RPBE//rev-vdW-DF2 predicts that the splitting of Al(CH₃)₃* into Al(CH₃)₂* and CH₃* on the aluminum-terminated (110) face of Al₃Ta already carrying 7.2 adsorbed bromine atoms per square nanometer (in-plane cell area 1.4 nm²) (remark: the surface itself rearranges; the layer rearranges into a lower form than its reference; the layer has a lower arrangement that the search missed; counts from the reactant's rearranged layer; may include a further rebuilding of the surface; the reactant is unbound in this method, so this means little) has an activation barrier from the adsorbed reactant of 0.46 eV.

rev-vdW-DF2 predicts that the reaction SiH3CH3* → CH3* + SiH3* on Si-terminated CoSi2(111) precovered with 16.1 Si per nm² (1.12 nm² cell) (remark: this method missed its lab check on clean surfaces' barriers) has an activation barrier from the adsorbed reactant of 1.50 eV, a reverse activation barrier from the separately adsorbed products of 2.50 eV, an energy of the transition state relative to the gas-phase reactant of 1.25 eV and an energy of the transition state less that on the clean surface, both relative to the gas of -0.18 eV.

RPBE//rev-vdW-DF2 gives the reaction AlH3(N(CH3)3)* → AlH2(N(CH3)3)* + H* on Al/Ir-terminated IrAl(110) precovered with 3.9 Al per nm² (in-plane cell area 1.02 nm²) (remark: the surface itself rearranges; the barrier may be far too high, as the path may not begin at the reactant's lowest pose; the saddle has no imaginary mode on a rigid slab; an earlier saddle may be higher) an activation barrier from the adsorbed reactant of 0.08 eV.

rev-vdW-DF2 predicts that the surface reaction CoCl₂(ads) → CoCl(ads) + Cl(ads) on Co/Si-terminated CoSi(100) initially covered with 5.1 I adatoms per nm² (in-plane cell area 1.17 nm²) (remark: this method missed its lab check on clean surfaces' barriers; the layer rearranges into a higher form than its reference, and a lower one may exist; the search may have missed a lower arrangement of the layer) has an activation barrier from the adsorbed reactant of 0.49 eV, a reverse activation barrier from the separately adsorbed products of 0.49 eV, an energy of the transition state relative to the gas-phase reactant of -1.54 eV and an energy of the transition state less that on the clean surface, both relative to the gas of 1.79 eV.

RPBE//rev-vdW-DF2 gives the reaction HCN* → CH* + N* on Si-terminated NbSi2(10-12) precovered with 3.9 Si per nm² (1.53 nm² cell) (remark: the search may have missed a lower arrangement of the layer) an activation barrier from the adsorbed reactant of 1.07 eV and an energy of the transition state relative to the gas-phase reactant of 0.39 eV.

RPBE//rev-vdW-DF2 predicts that (CH₃)₃CNH₂(a) → CH₃C(CH₂)(CH₃)NH₂(a) + H(a) on the Rh(111) surface with a preadsorbed fluorine density of 9.9 atoms/nm² (in-plane cell area 1.01 nm²) has an activation barrier from the adsorbed reactant of 1.02 eV and an energy of the transition state less that on the clean surface, both relative to the gas of -0.47 eV.

rev-vdW-DF2 gives the reaction Ir(CH2CHCHCH2)(Cp)* → Ir(CH2CHCHCH2)* + (Cp)* on Ir(211) precovered with 7.7 CO per nm² (in-plane cell area 1.82 nm²) (remark: this method missed its lab check on clean surfaces' barriers; the barrier may be too high, as the path starts above the reactants' lowest state; DFT didn't follow the whole path) an activation barrier from the adsorbed reactant of 2.07 eV and an energy of the transition state relative to the gas-phase reactant of -0.80 eV.

rev-vdW-DF2 gives the CHOH* fragmentation step giving CH* + OH* on a HfN(100) slab with an Hf/N mixed termination (remark: this method missed its lab check) an activation barrier from the adsorbed reactant of 0.31 eV.

r2SCAN+rVV10//rev-vdW-DF2 gives the reaction AlH(iPr-amd)* → AlH* + iPr-amd* on Co(0001) (iPr-amd: N,N'-diisopropylacetamidinate) (remark: the same calculation in rev-vdW-DF2 missed its lab check; its magnetic state may differ from rev-vdW-DF2's) an activation barrier from the adsorbed reactant of 0.55 eV.

optB88-vdW//rev-vdW-DF2 gives the reaction HCHO* → HCO* + H* on Mo(110) precovered with 1.7 C6H6 per nm² (1.75 nm² cell) (remark: the same calculation in rev-vdW-DF2 missed its lab check on clean surfaces' barriers) an activation barrier from the adsorbed reactant of 0.41 eV and a reverse activation barrier from the separately adsorbed products of 0.88 eV.

optB88-vdW//rev-vdW-DF2 predicts that HCOOH* → HCO* + OH* on Ru(0001) precovered with 5.9 O atoms/nm² (in-plane cell area 1.02 nm²) (remark: the same calculation in rev-vdW-DF2 missed its lab check on clean surfaces' barriers; the barrier may be too high, as the path starts above the reactants' lowest state) has an activation barrier from the adsorbed reactant of 0.86 eV, a reverse activation barrier from the separately adsorbed products of 0.71 eV and an energy of the transition state less that on the clean surface, both relative to the gas of 0.42 eV.

RPBE//rev-vdW-DF2 predicts that the reaction dmap* → CH3N(CH3)CH2C(CH3)O* + H* on Al-terminated NiAl(100) (dmap: 1-dimethylamino-2-propoxide) (remark: the barrier may be too low, as DFT didn't follow the whole path) has an activation barrier from the adsorbed reactant of 0.95 eV.